Computed values

According to r2SCAN, the Ge interstitial near the interface between HfO2/SiO2 and Si0.75Ge0.25(001) strained to Si (2.3 Å into the amorphous SiO2 from interface 4, the lower (001) face of Si0.75Ge0.25 against SiO2, bonded to 3 O at charge +2, bonded to 1 H + 1 O + 1 Si at charge 0) (remark: one site in one model; one charge is only metastable; the same calculation in HSE06 missed its lab check) has a transition level above valence band of Si0.75Ge0.25 (+2/+1) of -0.35 eV.

At the TASK level, interstitial hydrogen near the interface of SiO2 with Si0.75Ge0.25(110) pseudomorphically strained to Si (9.5 Å into the Si0.75Ge0.25 from interface 2, bonded to 2 Si at charge +1, bonded to 1 Si at charge -1) (remark: one site in one model; the same calculation in HSE06 missed its lab check) shows a transition level above valence band of Si0.75Ge0.25 (+1/-1) of 0.34 eV.

At the TASK level, B on Si's site with added H near the interface of pseudomorphic Si0.75Ge0.25 on Si(001) (7.6 Å into the Si0.75Ge0.25 from interface 1) (remark: one site in one model; a metastable level in HSE06; the passivant doesn't stay bonded at the defect; the same calculation in HSE06 missed its lab check) shows a transition level above valence band of Si0.75Ge0.25 (-1/-2) of 0.29 eV.